DFT results

MACE-MPA-0 (machine-learned potential) run on D019 Ti3In [P63/mmc], Si substituting for In, 1 in 6 finished: substitution energy = -1.11 eV
PET-OMAD-S (machine-learned potential) run on WRh3 [Pm-3m] finished: bulk modulus B_0 = 295 GPa
rVV10 run on Ta₂BSe₂ [R-3m], sheet, 1 layer thick finished: density of electronic states g(E) within roughly 0.2 eV on either side of the Fermi level = 0.370 states/eV per atom
PBEsol run on W₂NbTa [Pmmm], neutral V(Nb), supercell size: 32 atoms, reference: pure elements finished: E_f = 3.90 eV
HSE06 run on GaIn₆PAs₆ [Imm2], neutral V(As) (site 1 of 6), supercell size: 28 atoms, reference: pure elements (remark: doubtful: it includes the strain energy of another functional's geometry) finished: E_f = 2.86 eV
HSE06 run on NiSn₂F₆ [P-3] finished: lattice parameter along the a axis = 5.924 Å, lattice parameter c = 4.735 Å, crystallographic density D_x = 4.731 g/cm^3, mean nearest-neighbour (NN) spacing = 2.084 Å, minimum atomic pair distance r_min = 2.044 Å
LDA run on Ga₄Se₃Te₃ [Cm], neutral V(Se) (site 2 of 3), supercell size: 30 atoms, reference: pure elements (remark: doubtful: it includes the strain energy of another functional's geometry) finished: E_f = 2.17 eV
r2SCAN+rVV10 run on MoNiSi [Pnma], (100) surface, 11.9 Å film finished: WF = 4.91 eV
PET-OMat-S+D3(BJ) (machine-learned potential) run on Sn₃GeS₄Se₄ [Pm] (remark: without LO-TO splitting) finished: highest phonon wavenumber at q = 0 (without LO–TO splitting) = 320 cm-1
AM05 run on Zn₃CdTe₄ [Cm] finished: calculated direct band gap = 1.050 eV
vdW-DF2 run on TiCs₂P₂ [Ibam], neutral Hᵢ, cell size N_atoms = 30 finished: net spin magnetisation per cell = 0.998 μ_B, maximum atom-resolved spin moment = 0.389 μ_B
PET-OMAD-S (machine-learned potential) run on ZnCdTe₂ [Pmc2₁] finished: E_f = -0.38 eV/atom
optPBE-vdW run on awaruite (FeNi₃), (311)-oriented surface, 4.2 Å thick film finished: density of electronic states g(E) within roughly 0.2 eV on either side of the Fermi level = 1.079 states/eV per atom, spin polarization near E_F = -68.54 %, maximum atom-resolved spin moment = 2.959 μ_B
HSE06 run on TiAl3-type InPd₃ [I4/mmm], Zr(In), 1/8 substitution finished: density of electronic states g(E) within roughly 0.4 eV on either side of the Fermi level = 0.276 states/eV per atom
PBEsol run on tantalum disulphide, sheet (remark: doubtful: the cell's symmetry or starting geometry may have kept it from a lower structure) finished: density of electronic states g(E) within roughly 0.4 eV on either side of the Fermi level = 0.612 states/eV per atom
r2SCAN run on CsRbHgTe [F-43m], As substituting for Te, 1 in 8 finished: net spin magnetisation per cell = 1 μ_B